Computed values

HSE06 run on V_O–2F complex near the interface of a-SiO2 on a-InGaZnO4, 3.1 Å from interface 2 on the amorphous InGaZnO4 side (remark: one site in one model; shallow levels aren't counted) finished: q for E_VBM ≤ EF ≤ E_CBM in a-InGaZnO4 = 0.00 e
HISS run on +2 charge state of the peroxide created when holes self-trap in amorphous 3:2:1 In-Ga-Zn oxide, on atoms within a few angstroms of one oxygen site at the valence band top, originally bonded to zinc at 1.89 and 1.95 Å and indium at 2.00 Å (remark: a learned potential made the glass; not checked against measurements, and a related check on crystals missed; a single hole may be bound too weakly; one site in one model; a lower form of another sort isn't counted) finished: U_eff = -1.14 eV
a collision-limit estimate on PBE0-D3(BJ) run on gas-phase reaction In(NMe2)(OiPr)2 → In(NMe2)(OiPr) + OiPr (remark: not checked against measurements) finished: upper bound on log10(k∞/s⁻¹) at 200 °C = -10.5, upper bound on log10(k∞/s⁻¹) at 300 °C = -5.1, upper bound on log10(k∞/s⁻¹) at 400 °C = -1.2
ωB97M-V/SMD//B3LYP-D4 with 12 explicit outer waters run on [RuF4(H2O)2]- in aqueous media, octahedral, S = 1/2 finished: net intrinsic atomic orbital charge of the outer-sphere water molecules = -0.08 e
scalar-relativistic r2SCAN run on an isolated pair of neutral Se and Os atoms, lowest electronic state found finished: HOMO eigenvalue at an interatomic distance of 0.35 Å = -3.72 eV, HOMO eigenvalue at an interatomic distance of 0.4 Å = -4.35 eV, HOMO eigenvalue at an interatomic distance of 0.45 Å = -4.27 eV, HOMO eigenvalue at an interatomic distance of 0.5 Å = -4.45 eV, HOMO eigenvalue at an interatomic distance of 0.6 Å = -4.24 eV, HOMO eigenvalue at an interatomic distance of 0.7 Å = -4.38 eV
ωB97M-V//r2SCAN+rVV10 run on Si0.5Ge0.5(100)-(2×1), with one H on each dimer atom, etch step (*Ge)2SiF2 + HF(g) + H2O(g) → (*Ge)SiF3 + *GeH + H2O(g) (HF breaking the Si-Ge back bond, with H2O as the proton's relay; once the site has reacted with 1 HF), at a site where one Si atom starts bonded to F at 1.60, F at 1.60, Ge at 2.37, Ge at 2.37 Å, 1.22 nm² cell (remark: not checked against measurements; one random arrangement of the alloy) finished: E_ads of both molecules together before reaction (negative if bound) = -0.81 eV, ΔE (separated reactants → separated products) = -1.15 eV, energy of reaction from the isolated reactants to the adsorbed products, without desorption = -1.29 eV, energy to desorb the gaseous product = 0.14 eV
harmonic transition-state theory on RPBE//rev-vdW-DF2 run on the reaction PF2* → PF* + F* on Si-terminated hexagonal MoSi2(10-11) (remark: the surface itself rearranges) finished: base-10 logarithm of the forward reaction rate constant in s⁻¹ at 200 °C = 5.1, base-10 logarithm of the forward reaction rate constant in s⁻¹ at 300 °C = 6.4, base-10 logarithm of the forward reaction rate constant in s⁻¹ at 400 °C = 7.4, 300 °C reverse rate constant per site at unit coverages, log10(k/s⁻¹) = 2.7
r2SCAN run on amorphous In-Ga-Zn oxide (In:Ga:Zn = 1:3:6), O atom (bonded to 1 Ga and 2 Zn; 3.70 Å from the defect) at an O vacancy (charge +2; the missing O was bonded to 1 In and 2 Zn; nearest metals In at 2.1 Å, Zn at 2.3 Å, Zn at 3.0 Å, Ga at 3.3 Å and Zn at 3.4 Å) (remark: not checked against measurements; a learned potential made the glass; without the cell's charged background, about 0.2 eV higher per unit of positive charge; with the core hole its sign may differ) finished: initial-state O 1s core-level binding energy shift relative to the O average in the defect-free film = -0.08 eV, initial-state contribution to the O 1s binding energy shift, referenced to the same atom with no defect present = 0.28 eV
r2SCAN+rVV10 run on PH3 adsorbate on a substrate-free WSe2 monolayer, undissociated, 0.66 molecules/nm² finished: surface distortion energy = 0.00 eV, ΔE_def of the adsorbate = 0.00 eV, interaction energy (E_int) of the distorted fragments, adsorbate and surface = -0.18 eV, nonlocal vdW term of the adsorption energy = -0.12 eV, ΔE_ZPE on adsorption = 0.02 eV, highest harmonic wavenumber of the adsorbate = 2401 cm^-1
r2SCAN+rVV10 run on rearranged fluorinated monoclinic HfO2(-111) with surface F, after 2-for-1 replacement of oxygen by fluorine (3.1 O replaced per nm²), cell area 1.31 nm² (remark: a rebuilt layer, which a real surface needn't reach) finished: change in the vacuum level from the unmodified surface, with potentials aligned deep in the slab = -0.18 eV
r2SCAN-D4//ωB97X-D3(BJ) run on gaseous nPrCHO, name: butanal (remark: this method's mean absolute error is over its lab check's limit) finished: vertical ionization energy = 9.56 eV
PBEsol on rescaled r2SCAN geometries run on one fluorine atom introduced into the amorphous TiN structure, average over simulation cells, zero-point energy not included (remark: not checked against measurements; a cell of the glass isn't fully settled; a most stable site has a host atom moved to another place, and a lower one may have been missed; for H in metallic glasses such barriers are mostly above the measured ones; a learned potential made the glass) finished: diffusion barrier = 2.85 eV